GGA-PBE run on cubic boron nitride, under biaxial strain of -4.5% in the (001) plane finished: elastic strain energy = 72.40 meV atom⁻¹, average in-plane stress (tensile positive) = -46.03 GPa
GGA-PBE run on tetragonal MoTi₂N₃ (I4/mmm) (remark: doubtful: it includes the strain energy of another functional's geometry) finished: ΔE_f = -1.23 eV/atom
GGA-PBE run on zinc-blende BP (F-43m), +1.5% biaxial strain in the (110) plane, other dimensions held finished: hole eff. mass (directional harmonic avg.) = 0.281 m₀, elastic strain energy = 6.363 meV atom⁻¹, average in-plane stress (tensile positive) = 6.201 GPa
r²SCAN run on hexagonal ZrMoNb₂N₄ (P6̄m2) finished: compression modulus = 315 GPa
rSCAN run on trigonal BeZnS₂ (P3m1), uniaxial [0001] strain of -1% finished: V/N = 16.8 Å^3/atom
LDA run on rock-salt zirconium nitride finished: electronic density of states near the Fermi level (within about 0.2 eV) = 0.314 states/eV per atom, average v_F = 10.65 10⁵ m/s
GGA-PBEsol run on trigonal RuMo (P3̄m1) (remark: without LO-TO splitting) finished: maximum zone-center phonon frequency (no LO-TO splitting) = 237 cm⁻¹
GGA-PBEsol run on Ta3NbC4 (P4/mmm) finished: lowest q = 0 optical phonon frequency ν_opt (minus sign if imaginary) = 116.3 cm⁻¹, phonon resistivity ρ_ph perpendicular to c at T = 300 K = 16.19 micro-ohm cm, phonon contribution to the c-axis resistivity at 300 K = 17.50 micro-ohm cm, λ = 0.777, conduction-electron mean free path at 300 K = 4.450 nm
PBEsol+SOC run on LaB6 (Pm-3m), +1% uniaxial strain along [001] finished: calculated band gap = 0.00 eV
r²SCAN run on PtCuAl2 (P3m1) finished: compression modulus = 139 GPa
PBE0@PBE run on tetragonal YGaN₂ (P4̄m2), under biaxial strain of -3% in the (001) plane finished: calculated band gap = 2.42 eV
r²SCAN run on trigonal CaZn₂Sb₂ (P3̄m1), under biaxial strain of -1.5% in the (0001) plane finished: elastic strain energy = 4.430 meV atom⁻¹, average in-plane stress (tensile positive) = -1.913 GPa